LiErTa in P6$_3$/mmc / r²SCAN (remark: doubtful) / formation energy 0.5 eV/atom